Calculated properties

| compound | symmetry | system | functional | remark | result |
|---|---|---|---|---|---|
| tetragonal Al3Ir2Mn | P4/mmm | - | MACE-MPA-0 (machine-learned potential) | without LO-TO splitting | highest optical phonon frequency at Γ 345 cm⁻¹ |
| Na2MgHgF6 | R3 | R3 order with 46% unlike pairs | vdW-DF | - | calculated energy gap 2.91 eV |
| monoclinic Pt2S8SnTi | C2/m | +1.6% uniaxial deformation along [001], cell otherwise fixed | DFT (r2SCAN) | - | strain energy per atom 1.321 meV/atom; uniaxial tensile stress (negative in compression) 1.390 GPa |
| monoclinic Cu4PbS4Se2Sn | Cm | - | DFT-PBEsol | - | average DOS within approximately ±0.4 eV of the Fermi level 0.382 states/eV per atom |
| rhombohedral Ag8In3Sb | R3m | - | hybrid DFT (HSE06) | doubtful: the k-mesh, or the interpolation on it, may be too coarse | average DOS within approximately ±0.4 eV of the Fermi level 0.242 states/eV per atom |
| monoclinic SbSc4SnTe2 | P2/m | - | DFT (r2SCAN) | - | calculated energy gap 0.00 eV |
| trigonal Co2Sb2Zr | P-3m1 | under 3 GPa pressure | DFT (r2SCAN) | - | volume change -2.256 % |
| trigonal Al3As2In3Sb4 | P3m1 | - | PET-OMat-S (machine-learned potential) | - | bulk modulus B_0 45 GPa |
| B3 magnesium selenide | - | - | mBEEF | - | cell volume per atom 26.2 Å³ per atom |
| As4Te3S3 | Cm | +2.4% biaxial strain in the (001) plane | r2SCAN+D4 | - | hole effective mass m_h* harmonically averaged over directions 0.805 m0 |
| trigonal barium titanium selenide | P3m1 | under +1.5% shear between [0001] and [11-20] | optB88-vdW | - | strain energy per atom 0.548 meV/atom; shear stress τ 0.424 GPa |
| orthorhombic CoGdPbSi2 | Ama2 | - | DFT-PBEsol | - | cell volume per atom 18.4 Å³ per atom |
| tetragonal BaNPt | P42/mmc | - | DFT-PBEsol | - | cell volume per atom 20.3 Å³ per atom |
| YPd2Zn | P63/mmc | - | LAK | doubtful: it includes the strain energy of another functional's geometry | ΔE (vs. Pmma phase) -118.8 meV/atom |
| rhombohedral Al2Co2Ti | R3m | -2% uniaxial strain parallel to [0001] | DFT-PBEsol | - | average lateral strain 0.777 % |
| rhombohedral LiNaO6Ta2 | R3 | R3 configuration, 23% heteroatomic pairs | SevenNet-l3i5+D3(BJ) (machine-learned potential) | - | energy relative to the R3 ordering with 100% unlike pairs 185.8 meV/atom |